Computed values

DFT-r2SCAN run on Se-substituted InAs (F-43m, 3.7% Se occupancy on the As site, 6.6×10²⁰ cm⁻³), periodic array of neutral dopants, at the undoped r2SCAN+rVV10 lattice, site symmetry -43m (remark: not checked against measurements) finished: mean NN distance dNN of Se = 2.736 Å, Se off-center displacement = 0.00 Å, ⟨dNN⟩ of the replaced atom in the pure host = 2.634 Å
DFT-r2SCAN run on Se-substituted InAs (F-43m, 3.12% Se occupancy on the As site, 5.6×10²⁰ cm⁻³), periodic array of neutral dopants, at the undoped r2SCAN+rVV10 lattice, site symmetry -43m (remark: not checked against measurements) finished: mean NN distance dNN of Se = 2.739 Å, Se off-center displacement = 0.00 Å, ⟨dNN⟩ of the replaced atom in the pure host = 2.634 Å